Compound	Space group	Method	Remark	Bulk modulus [GPa]
Rb2CdGeTe4	I-42m, tetragonal	DFT (PBEsol)	-	18
Cu4FeSi2S7	C2	MACE-MPA-0 (machine-learned potential)	not the ground state	76
WO2	Fm-3m	PET-OMat-S (machine-learned potential)	-	254
Zr5Sn2C3	R-3m, rhombohedral	PET-OMAD-S (machine-learned potential)	-	132